First-principles data

GGA-PBEsol gives BaAg2SnS2Se2 in C2, monoclinic (+2% biaxial strain in the (001) plane, other dimensions held) (remark: without LO-TO splitting) a maximum zone-center phonon frequency (no LO-TO splitting) of 326 cm⁻¹.